Computed values

[HSE06 on r2SCAN geometries] BAs (F-43m) with C replacing 1.56% of the B atoms (5.7×10²⁰ cm⁻³), neutral dopants on a regular lattice, r2SCAN cell of the dopant-free crystal, SOC off (remark: not checked against measurements): Fermi level relative to the conduction band minimum of the undoped host at the same electron concentration with a jellium background = 0.206 eV
[LAK on r2SCAN geometries] Zn2SnO4 (P4122) with Cl on 1.56% of the O sites (7.7×10²⁰ cm⁻³), periodic array of neutral dopants, site beside 3 Zn and 1 Sn, at the undoped r2SCAN lattice, no spin-orbit coupling (remark: not checked against measurements): EF relative to the CB edge (undoped host, rigid bands, equal number of added electrons) = 0.945 eV, density of states at the Fermi energy for a rigid-band model of the pristine host with equal electron density = 1.5e+21 per eV per cm³
[LAK on r2SCAN geometries] Si3Ge (P-4m2) with Sb on 0.521% of the Si sites (1.9×10²⁰ cm⁻³), ordered alloy, periodic array of neutral dopants, site beside 2 Si and 2 Ge, at the undoped r2SCAN lattice, site symmetry mm2, no spin-orbit coupling (remark: not checked against measurements; another form is close in energy, and other methods may prefer it; the sampled k-points may miss some valleys): Fermi level position above the CBM = 0.200 eV
[HSE06 on r2SCAN geometries] InN (P63mc) with O on 2.78% of the N sites (8.9×10²⁰ cm⁻³), periodic array of neutral dopants, at the undoped r2SCAN lattice, no spin-orbit coupling (remark: not checked against measurements): EF relative to the CB edge (undoped host, rigid bands, equal number of added electrons) = 1.563 eV, density of states at the Fermi energy for a rigid-band model of the pristine host with equal electron density = 1.5e+21 per eV per cm³
[HSE06 on r2SCAN geometries] InN (P63mc) with Ge on 6.25% of the In sites (2.0×10²¹ cm⁻³), periodic array of neutral dopants, at the undoped r2SCAN lattice, no spin-orbit coupling (remark: not checked against measurements): Fermi level relative to the conduction band minimum of the undoped host at the same electron concentration with a jellium background = 2.175 eV
[LAK on r2SCAN geometries] ZnO:Bi (P63mc, [Bi] = 1.2×10²¹ cm⁻³, 2.78% of Zn sites), neutral dopants on a regular lattice, r2SCAN cell of the dopant-free crystal, SOC off (remark: not checked against measurements): Fermi level position above the CBM = 0.894 eV
[HSE06 on r2SCAN geometries] ZnSe (F-43m) with Al replacing 3.12% of the Zn atoms (6.9×10²⁰ cm⁻³), neutral dopants on a regular lattice, r2SCAN cell of the dopant-free crystal, SOC off (remark: not checked against measurements; the sampled k-points may miss some valleys): Fermi level relative to the conduction band minimum of the undoped host at the same electron concentration with a jellium background = 1.217 eV
[LAK on r2SCAN geometries] GaN:Hf (P63mc, [Hf] = 1.2×10²¹ cm⁻³, 2.78% of Ga sites), neutral dopants on a regular lattice, r2SCAN cell of the dopant-free crystal, SOC off (remark: not checked against measurements): Fermi level relative to the conduction band minimum of the undoped host at the same electron concentration with a jellium background = 1.304 eV
[HSE06 on r2SCAN geometries] cubic ZnS (F-43m) doped with Br on 6.25% of the S sites (1.6×10²¹ cm⁻³), neutral dopants on a regular lattice, r2SCAN cell of the dopant-free crystal, SOC off (remark: not checked against measurements): EF relative to the CB edge (undoped host, rigid bands, equal number of added electrons) = 1.219 eV, density of states at the Fermi energy for a rigid-band model of the pristine host with equal electron density = 6.5e+21 per eV per cm³
[TASK on r2SCAN geometries] cubic SrTiO₃ (Pm-3m) doped with Sb on 6.25% of the Ti sites (1.0×10²¹ cm⁻³), neutral dopants on a regular lattice, r2SCAN cell of the dopant-free crystal, SOC off (remark: not checked against measurements; forms that distort the whole host were lower): EF relative to the CB edge (undoped host, rigid bands, equal number of added electrons) = 0.137 eV, density of states at the Fermi energy for a rigid-band model of the pristine host with equal electron density = 1.5e+22 per eV per cm³
[DFT-r2SCAN] crystalline ZnSe (F-43m) containing 6.25 I_Se impurities per hundred Se sites (1.4×10²¹ cm⁻³), neutral dopants on a regular lattice, r2SCAN cell of the dopant-free crystal, SOC off (remark: not checked against measurements; the sampled k-points may miss some valleys): Fermi level position above the CBM = 1.312 eV
[r2SCAN on r2SCAN+rVV10 geometries] hexagonal 2H-MoSe₂ (P63/mmc) with Se sites 2.08% occupied by Cl (6.7×10²⁰ dopants/cm³), bulk layered material, dopants in the neutral charge state, periodically repeated, pristine-host r2SCAN+rVV10 cell, 3m point symmetry at the dopant site, without SOC (remark: not checked against measurements; another form is close in energy, and other methods may prefer it): EF relative to the CB edge (undoped host, rigid bands, equal number of added electrons) = 0.132 eV, density of states at the Fermi energy for a rigid-band model of the pristine host with equal electron density = 8.1e+21 per eV per cm³